Simulation summary

Crystal; System; Method; Remark; Cl-In distance in the product between the atoms that were meant to bond [Å]; Equilibrium length of the newly formed S-O bond in the optimized product structure [Å]
bare bixbyite In2O3(111) surface; ligand transfer O* + SOCl2 → O-SOCl* + Cl*, which hands Cl to a top In atom (originally bonded to 5 O), A = 1.78 nm² per surface cell; r2SCAN+rVV10; the ligand ends on another atom; 4.02; 1.52